Simulation summary

compound, symmetry, theory, result, lab value
Ba4Pt3O9, P1, r2SCAN, D_calc 8.33 g cm⁻³; E_compound − E_competing phases -24 meV/atom; cohesive energy 5.10 eV per atom, -
wurtzite SiC, -, r2SCAN, D_calc 3.22 g cm⁻³; E_compound − E_competing phases -295 meV/atom; cohesive energy 6.44 eV per atom, "density = 3.2 g/cm³ (2H wurtzite, single crystal, X-ray density, X-ray diffraction); SiC (phase not stated): cohesive energy = 6.15 eV per atom"
Ti2WCo9, R3m, revTPSS, D_calc 10.17 g cm⁻³; density of states at the Fermi level 0.84 per eV per atom, -
ErSCl, Pmmn, HSE06+D3, D_calc 5.21 g cm⁻³; E_compound − E_competing phases 25 meV/atom, -
barium monoferrite (BaFe2S4), I4/m, r2SCAN, D_calc 3.90 g cm⁻³; E_compound − E_competing phases 9 meV/atom; cohesive energy 4.47 eV per atom, -
2H-WTe2, -, rev-vdW-DF2, D_calc 9.54 g cm⁻³; E_compound − E_competing phases 25 meV/atom, "WTe2 (orthorhombic, Pmn21): density = 9.44 g/cm³"
HgIn4P4S, I-4, r2SCAN, D_calc 5.26 g cm⁻³; E_compound − E_competing phases 36 meV/atom; cohesive energy 3.00 eV per atom, -
Cu2HgSnTeS3, Cm, r2SCAN, D_calc 5.95 g cm⁻³; E_compound − E_competing phases 70 meV/atom; cohesive energy 3.14 eV per atom; density of states at the Fermi level 0.01 per eV per atom, -
AuAsS, P21/m, rev-vdW-DF2, D_calc 7.37 g cm⁻³; E_compound − E_competing phases 104 meV/atom, -
Sc2Ir6B, Fm-3m, PBEsol, D_calc 16.44 g cm⁻³; E_compound − E_competing phases -103 meV/atom; density of states at the Fermi level 0.41 per eV per atom, -
TbAgO2, R-3m, r2SCAN, D_calc 7.41 g cm⁻³; E_compound − E_competing phases 1 meV/atom, -
AuPb3, I-42m, PBEsol, D_calc 12.81 g cm⁻³; density of states at the Fermi level 0.46 per eV per atom, density = 12.8 g/cm³ (tetragonal)
MgInAlTe4, I-4, r2SCAN, D_calc 4.67 g cm⁻³; E_compound − E_competing phases -1 meV/atom; cohesive energy 3.08 eV per atom, -
half-Heusler TiPdSn, -, r2SCAN, D_calc 7.72 g cm⁻³; E_compound − E_competing phases -104 meV/atom; cohesive energy 4.65 eV per atom, -
Sr5Tl3, I4/mcm, r2SCAN, D_calc 5.55 g cm⁻³; E_compound − E_competing phases 17 meV/atom; cohesive energy 2.32 eV per atom; density of states at the Fermi level 0.61 per eV per atom, -
LiMg8Au6, R-3, r2SCAN, D_calc 7.79 g cm⁻³; E_compound − E_competing phases 32 meV/atom; cohesive energy 2.92 eV per atom; density of states at the Fermi level 0.38 per eV per atom, -
SrAg2MnV2O8, C2/c, r²SCAN+U, D_calc 5.18 g cm⁻³; E_compound − E_competing phases 23 meV/atom, -
MgCu2-type ZrFe2, -, r2SCAN, D_calc 7.53 g cm⁻³; E_compound − E_competing phases -80 meV/atom; cohesive energy 5.21 eV per atom; density of states at the Fermi level 0.60 per eV per atom, "density = 7614 kg/m³ (C15 Laves, polycrystal, theoretical density from lattice constant, XRD)"
α-La2S3, -, r2SCAN, D_calc 4.92 g cm⁻³; E_compound − E_competing phases -63 meV/atom; cohesive energy 5.85 eV per atom, density = 4.93 g/cm³ (type A); La2S3 (phase not stated): cohesive energy = 6.04 eV per atom (heats of formation)
TbBr, R-3m, optB86b-vdW, D_calc 6.59 g cm⁻³; E_compound − E_competing phases 56 meV/atom, -
UNi4Cu, F-43m, r2SCAN, D_calc 11.45 g cm⁻³; E_compound − E_competing phases -13 meV/atom; cohesive energy 4.87 eV per atom; density of states at the Fermi level 0.56 per eV per atom, -
Ti4ZnBi2, I4/mcm, r2SCAN, D_calc 7.91 g cm⁻³; E_compound − E_competing phases -11 meV/atom; cohesive energy 3.80 eV per atom; density of states at the Fermi level 0.61 per eV per atom, -
Mg2OsH6, Fm-3m, r2SCAN, D_calc 5.55 g cm⁻³; E_compound − E_competing phases -122 meV/atom; cohesive energy 3.24 eV per atom, -
Bi2ScS4Br, P21/m, r²SCAN+rVV10, D_calc 5.34 g cm⁻³; E_compound − E_competing phases 40 meV/atom; cohesive energy 3.93 eV per atom, -